Calculated properties

formula & space group & functional & remark & result \\
\hline
Li₂AgAuS₂ & C2/m & r2SCAN+D3(BJ)-ATM & - & cell volume per atom 18.6 A^3/atom \\
Y₂SnTe₄ & C2/m & DFT-LDA & without LO-TO splitting & highest optical phonon frequency at Γ 184 cm-1 \\
SrPbAlTaO₆ & F4̄3m & r2SCAN meta-GGA & doubtful: the cell and its end members may not have kept one structure & enthalpy of mixing ΔH_mix from the Fm3̄m end members Sr₂AlTaO₆ and Pb₂AlTaO₆ -0.366 meV per atom \\
VRu₃B & Pm3̄m & SevenNet-0 (machine-learned potential) & - & isotropic shear modulus μ (Hill approximation) 76.22 GPa; VRH Young's modulus 204.6 GPa; C11 423.2 GPa; C12 112.2 GPa; C44 45.21 GPa; Poisson's ratio (Hill) 0.342 \\